DFT results

With r2SCAN+rVV10, we obtain for a two-dimensional α-type In2Se3 monolayer (at -4% biaxial strain, relaxed from a polar start, fourfold metal below and sixfold above) (remark: not checked against measurements; another form is lower than the polar one) a shortest In-Se distance (In with 4 neighbors) of 2.50 Å, a longest In-Se distance (In with 4 neighbors) of 2.60 Å, a shortest In-Se distance (In with 6 neighbors) of 2.63 Å and a longest In-Se distance (In with 6 neighbors) of 2.83 Å.